WSiC2 (P3m1), neutral point defect Cu_{i}, 36-atom cell, from the pure elements / MS2 (remark: doubtful: it includes the strain energy of another functional's geometry) / formation energy E_f 3.70 eV
SrAg2Si2 (I4/mmm), neutral Ag-on-Si antisite, 25-atom cell, from the pure elements / r²SCAN / formation energy E_f 0.70 eV
TiSiO4 (Cmmm), neutral Si-on-Ti antisite, under -2% of biaxial strain in the (001) plane (on the ordered crystal's own axes), 24-atom cell, from the pure elements / PET-OMat-S+D3(BJ) (machine-learned potential) / formation energy E_f 1.20 eV
Sc2O2Se (I4/mmm), neutral point defect V_{Sc}, 45-atom cell, from the pure elements / GGA-PBEsol (remark: doubtful: it includes the strain energy of another functional's geometry) / formation energy E_f 8.65 eV
ScFeGe (P31m), neutral Ge vacancy (next to 3 Fe and 6 Sc), 27-atom cell, from the pure elements / GGA-PBEsol (remark: doubtful: it includes the strain energy of another functional's geometry) / formation energy E_f 3.45 eV
Ti2CN (R-3m), neutral point defect N_{C}, 28-atom cell, from the pure elements / rSCAN (remark: doubtful: it includes the strain energy of another functional's geometry) / formation energy E_f -1.85 eV
Si3C (P3m1), neutral point defect V_{Si} (site 8 of 9), 36-atom cell, C-rich / r²SCAN (remark: doubtful: it includes the strain energy of another functional's geometry) / formation energy E_f 0.28 eV
LaY2LuO6 (P3m1), neutral La-on-Y antisite (4-fold site), 30-atom cell, from the pure elements / r²SCAN / formation energy E_f 0.60 eV
InGa4AlP6 (P3m1), neutral Al-on-P antisite (site 2 of 6), 36-atom cell, from the pure elements / GGA-PBEsol / formation energy E_f 2.57 eV
Cs2SnBrI5 (I4mm), neutral point defect I_{Sn}, 36-atom cell, from the pure elements / GGA-PBEsol / formation energy E_f 2.79 eV
RhGe (rhodium monogermanide) (Pnma), neutral point defect Rh_{Ge}, 32-atom cell, Ge-rich / PET-OMat-S (machine-learned potential) / formation energy E_f 3.47 eV
SnCdTe2 (R-3m), neutral Cd vacancy, 28-atom cell, from the pure elements / optB88-vdW / formation energy E_f 0.83 eV
WMo3N4 (P-3m1), neutral point defect Mo_{W}, 32-atom cell, from the pure elements / revTPSS (remark: doubtful: it includes the strain energy of another functional's geometry) / formation energy E_f -0.50 eV
TiTa2NbAl12 (Pmmm), neutral point defect Nb_{Al} (site 1 of 6), 32-atom cell, from the pure elements / MACE-MPA-0 (machine-learned potential) / formation energy E_f 1.35 eV
4H-tin(IV) selenide, neutral point defect H_{i}, under -3% of biaxial strain in the (0001) plane, 24-atom cell, Se-rich / PET-OMat-S+D3(BJ) (machine-learned potential) / formation energy E_f 0.47 eV
Al4TeSeS2 (P3m1), neutral point defect S_{Te}, 72-atom cell, from the pure elements / r2SCAN+D3(BJ) / formation energy E_f -1.88 eV
GaAl6As5Sb2 (Cm), neutral point defect As_{Sb} (next to 4 Al), 42-atom cell, from the pure elements / PET-OMAD-S (machine-learned potential) / formation energy E_f -0.81 eV
NbVN2 (P-6), neutral point defect Vac_{V} (site 3 of 3), 36-atom cell, from the pure elements / r2SCAN+D3(BJ)-ATM / formation energy E_f 4.84 eV
rutile GeO2 (P42/mnm), neutral F interstitial, 24-atom cell, Ge-rich / GGA-PBE / formation energy E_f 3.21 eV
NbMoS2Se2 (P-6m2), neutral point defect Mo_{Nb}, 24-atom cell, from the pure elements / PBE+D3(BJ) / formation energy E_f 0.51 eV
Li2PdIn (F-43m), neutral point defect In_{Li} (next to 4 In and 4 Li), 32-atom cell, from the pure elements / GGA-PBE / formation energy E_f 0.49 eV
Ni3Sn-type ZrNi3, neutral point defect V_{Zr}, 24-atom cell, Ni-rich / AM05 (remark: doubtful: it includes the strain energy of another functional's geometry) / formation energy E_f 3.45 eV
Hf2SSe2Te (P3m1), neutral point defect Se_{Te}, 24-atom cell, from the pure elements / r2SCAN+D3(BJ) / formation energy E_f -0.91 eV
PdCu4Al4Sn (Cm), neutral point defect Al_{Cu} (next to 4 Al, 3 Cu, 1 Pd and 2 Sn), 30-atom cell, from the pure elements / GGA-PBE (remark: doubtful: it includes the strain energy of another functional's geometry) / formation energy E_f 0.98 eV
Ru3RhAl4 (Im-3m), neutral point defect Al_{Rh}, 32-atom cell, from the pure elements / r²SCAN (remark: doubtful) / formation energy E_f 1.08 eV
MgZn7O8 (Pm), neutral point defect V_{O} (site 4 of 8), 32-atom cell, from the pure elements / GGA-PBE / formation energy E_f 3.77 eV
Na3Cl2I (P-3m1), neutral Na vacancy (next to 3 Cl and 3 I), 24-atom cell, from the pure elements / GGA-PBE / formation energy E_f 3.19 eV
CuPt-type InAlP2, neutral point defect In_{Al}, 28-atom cell, from the pure elements / GGA-PBEsol / formation energy E_f 0.64 eV
TaW6Mo (P2/m), neutral point defect Mo_{Ta}, 32-atom cell, from the pure elements / MACE-MPA-0 (machine-learned potential) / formation energy E_f 0.26 eV
InGaAl2O6 (R3), neutral point defect Ga_{Al} (site 2 of 2), 40-atom cell, from the pure elements / PET-MAD-S 1.6 (machine-learned potential) / formation energy E_f 3.04 eV
ilmenite-type MgSnO3 (R-3), neutral Mg vacancy, 40-atom cell, from the pure elements / GGA-PBEsol / formation energy E_f 9.47 eV
TaWMo2N4 (P3m1), neutral point defect Mo_{W}, 32-atom cell, from the pure elements / GGA-PBEsol / formation energy E_f -0.53 eV